cubic PaCu2In [Fm-3m] / r²SCAN / D_calc: 10.75 g cm⁻³ / formation energy ΔE_cp relative to the most competing phases: 32 meV/atom / energy of cohesion: 4.22 eV per atom / density of states at the Fermi level: 0.67 per eV per atom